Simulation summary

- amorphous SiO2 with 4.1 OH per 100 Å² of surface, reaction O-H* + HfCp2Cl2 → O-Hf(C5H5)Cl2* + CpH (HfCp2Cl2 = dichlorobis(cyclopentadienyl)hafnium), in-plane cell area 1.45 nm², pressure of the gas 10 Pa: transition-state theory on optB88-vdW//r2SCAN+rVV10 (remark: r2SCAN+rVV10 missed its lab check on sticking probabilities; a higher saddle may lie on the way; includes a surface proton's move; one patch of a glass that a learned potential made; the adsorbed and transition states count from slightly different forms of the surface; the slab has a lower form; with estimated vibrations) base-10 logarithm of the per-site net rate in s⁻¹ at 150 °C, assuming no competing reactions -4.7, base-10 logarithm of the per-site net rate in s⁻¹ at 250 °C, assuming no competing reactions -2.1, base-10 logarithm of the per-site net rate in s⁻¹ at 350 °C, assuming no competing reactions -2.1, base-10 logarithm of the per-site net rate in s⁻¹ at 450 °C, assuming no competing reactions -2.2
- amorphous Si3N4 with 4.3 NH2 and 4.3 NH per nm², reaction [C5HF6O2]* + HfCp(NMe2)3 → NMe2* + [C5HF6O2]Hf(C5H5)(NMe2)2 (HfCp(NMe2)3 = (cyclopentadienyl)tris(dimethylamido)hafnium) at a full inhibitor layer of hexafluoroacetylacetone (enol) (bound by Hhfac + NH2* → C5HO2F6* + NH3; 1.7 per nm²), 1.16 nm² cell, gas at 10 Pa: transition-state theory on optB88-vdW//r2SCAN+rVV10 (remark: not checked against measurements; a higher saddle may lie on the way; its edge-sharing tetrahedra may be unusually reactive; one patch of a glass that a learned potential made; the slab has a lower form; with estimated vibrations) base-10 logarithm of the per-site net rate in s⁻¹ at 150 °C, assuming no competing reactions -29.1, base-10 logarithm of the per-site net rate in s⁻¹ at 250 °C, assuming no competing reactions -24.4, base-10 logarithm of the per-site net rate in s⁻¹ at 350 °C, assuming no competing reactions -21.1
- bare copper(111), reaction [C2H5S]* + Hf(NMe2)4 → NMe2* + [C2H5S]Hf(NMe2)3 (Hf(NMe2)4 = tetrakis(dimethylamido)hafnium) at a full inhibitor layer of ethanethiol (bound by EtSH → C2H5S* + ½ H2; 6.1 per nm²), less one molecule per cell,, in-plane cell area 1.48 nm², pressure of the gas 10 Pa: transition-state theory on optB88-vdW//r2SCAN+rVV10 (remark: not checked against measurements; from a constrained structure, not a true saddle; with estimated vibrations) base-10 logarithm of the per-site net rate in s⁻¹ at 150 °C, assuming no competing reactions -20.1, base-10 logarithm of the per-site net rate in s⁻¹ at 250 °C, assuming no competing reactions -17.3, base-10 logarithm of the per-site net rate in s⁻¹ at 350 °C, assuming no competing reactions -15.3
- bare ruthenium(0001), reaction Ru(chd)(CO)3 → Ru(chd)(CO)2* + CO* (Ru(chd)(CO)3 = tricarbonyl(1,3-cyclohexadiene)ruthenium) at a full inhibitor layer of pyridine (bound by pyridine → pyridine*; 2.5 per nm²), less one molecule per cell,, in-plane cell area 1.57 nm², pressure of the gas 10 Pa: transition-state theory on rev-vdW-DF2//r2SCAN+rVV10 (remark: not checked against measurements; from a constrained structure, not a true saddle; other bonds change too; with estimated vibrations) base-10 logarithm of the per-site net rate in s⁻¹ at 150 °C, assuming no competing reactions 4.2, base-10 logarithm of the per-site net rate in s⁻¹ at 250 °C, assuming no competing reactions 4.1, base-10 logarithm of the per-site net rate in s⁻¹ at 350 °C, assuming no competing reactions 4.1
- amorphous HfO2 with 6.7 OH per 100 Å² of surface, reaction SiH3Me → SiH2Me* + H* (SiH3Me = methylsilane), in-plane cell area 1.19 nm², pressure of the gas 10 Pa: transition-state theory on rev-vdW-DF2//r2SCAN+rVV10 (remark: this method missed its lab check on sticking probabilities; one patch of a glass that a learned potential made; the product can fall back, so it assumes a further step that takes 1 s; the product is barely a minimum; with estimated vibrations) base-10 logarithm of the per-site net rate in s⁻¹ at 150 °C, assuming no competing reactions -18.7, base-10 logarithm of the per-site net rate in s⁻¹ at 250 °C, assuming no competing reactions -17.7, base-10 logarithm of the per-site net rate in s⁻¹ at 350 °C, assuming no competing reactions -17.1, base-10 logarithm of the per-site net rate in s⁻¹ at 450 °C, assuming no competing reactions -16.6
- amorphous Al2O3 with 7.2 OH per 100 Å² of surface, reaction O-H* + HfCp(OMe)3 → O-Hf(C5H5)(OMe)2* + MeOH (HfCp(OMe)3 = (cyclopentadienyl)trimethoxohafnium), in-plane cell area 1.11 nm², pressure of the gas 10 Pa: transition-state theory on HSE06-D3(BJ)//r2SCAN+rVV10 (remark: r2SCAN+rVV10 missed its lab check on sticking probabilities; a lower path may exist; one patch of a glass that a learned potential made; the slab has a lower form) base-10 logarithm of the per-site net rate in s⁻¹ at 150 °C, assuming no competing reactions 4.1, base-10 logarithm of the per-site net rate in s⁻¹ at 250 °C, assuming no competing reactions 4.1, base-10 logarithm of the per-site net rate in s⁻¹ at 350 °C, assuming no competing reactions 4.1, base-10 logarithm of the per-site net rate in s⁻¹ at 450 °C, assuming no competing reactions 3.9
- bare tungsten(110), reaction WCl5 → WCl5* (between the inhibitors) at a full inhibitor layer of butanethiol (bound by BuSH → C4H9* + S* + ½ H2; 2.7 per nm²), in-plane cell area 1.48 nm², pressure of the gas 10 Pa: transition-state theory on r2SCAN+rVV10 (remark: not checked against measurements; from a constrained structure, not a true saddle; the adsorbed precursor is ionized, so this holds only at about one per cell; the inhibitors move aside, over an unknown barrier; the product can fall back, so it assumes a further step that takes 1 s; the top may be a constrained point on the way into the layer; with estimated vibrations) base-10 logarithm of the per-site net rate in s⁻¹ at 250 °C, assuming no competing reactions 4.1, base-10 logarithm of the per-site net rate in s⁻¹ at 400 °C, assuming no competing reactions 2.7, base-10 logarithm of the per-site net rate in s⁻¹ at 550 °C, assuming no competing reactions -0.3
- bare TiN(100), reaction Ru(chd)(CO)3 → Ru(chd)(CO)2* + CO* (Ru(chd)(CO)3 = tricarbonyl(1,3-cyclohexadiene)ruthenium) at a full inhibitor layer of butanal (bound by butanal → C4H7O* + ½ H2; 5.6 per nm²), 1.78 nm² cell, gas at 10 Pa: transition-state theory on optB88-vdW//r2SCAN+rVV10 (remark: not checked against measurements; a structure isn't fully relaxed; from a constrained structure, not a true saddle; its electronic state is in doubt; the final products' energy is unknown; with estimated vibrations) base-10 logarithm of the per-site net rate in s⁻¹ at 150 °C, assuming no competing reactions -57.3, base-10 logarithm of the per-site net rate in s⁻¹ at 250 °C, assuming no competing reactions -46.9, base-10 logarithm of the per-site net rate in s⁻¹ at 350 °C, assuming no competing reactions -39.8